N2 O1 Si2 (No. 36), -3% biaxial strain in the (001) plane, other dimensions held | MACE-MPA-0 (machine-learned potential) | E$_{strain}$: 19.88 meV/atom | avg. in-plane stress (+ = tension): -8.313 GPa
Mo2 Se5 Te3 W2 (No. 156), -1% uniaxial strain along [11-20] | rev-vdW-DF2 | E$_{strain}$: 1.146 meV/atom | longitudinal stress in uniaxial tension (+) or compression (−): -1.609 GPa
O1 Pb1, two-dimensional structure, +0.5% biaxial strain in its plane | AM05 | E$_{strain}$: 0.331 meV/atom | average in-plane stress σ$_{2D}$ (+ tensile, − compressive): 0.253 N/m
Co7 Fe8 Ni1 (No. 123), -1% biaxial strain in the (001) plane | MACE-MPA-0 (machine-learned potential) | E$_{strain}$: 1.828 meV/atom | avg. in-plane stress (+ = tension): -2.455 GPa
Ba2OS (R-3m), +2% biaxial strain in the (0001) plane, other dimensions held | PET-OMat-S (machine-learned potential) | E$_{strain}$: 7.548 meV/atom | avg. in-plane stress (+ = tension): 2.138 GPa
SnSi7C8 (P3m1), +1.6% biaxial strain in the (0001) plane, other dimensions held | PET-OMAD-S (machine-learned potential) | E$_{strain}$: 9.070 meV/atom | avg. in-plane stress (+ = tension): 7.944 GPa
BiCuSeO (P4/nmm), +0.8% uniaxial strain along [100] | DFT (PBE) | E$_{strain}$: 0.229 meV/atom
Al5 Nb3 (No. 47), +1.5% biaxial strain in the (001) plane, other dimensions held | DFT (PBEsol) (remark: doubtful) | E$_{strain}$: 6.584 meV/atom